## Cu diffusion along the Σ13 (31-40)[0001] symmetric tilt grain boundary in hcp Ru
r2SCAN meta-GGA results
remark: this method missed its lab check
energy of the substitutional Cu above the most stable state of Cu there: 0.00 eV
energy of the pair of substitutional Cu and a vacancy on Ru sites above the most stable state of Cu there: 1.16 eV
energy of the Cu interstitial or interstitialcy above the most stable state of Cu there: 1.47 eV

## Cu diffusion along the coincidence interface of Ru(0001) with Al-terminated α-Al2O3(0001), 3:1 lattice match, 30° rotation, strains of -1.6% and -1.6% in Al2O3
r2SCAN meta-GGA results
remark: this method missed its lab check; an idealized interface; the cell's two interfaces act on each other across the thin layer
energy of the substitutional Cu above the most stable state of Cu there: 0.00 eV
energy of the pair of substitutional Cu and a vacancy on Ru sites above the most stable state of Cu there: 1.25 eV
energy of the Cu interstitial or interstitialcy above the most stable state of Cu there: 2.65 eV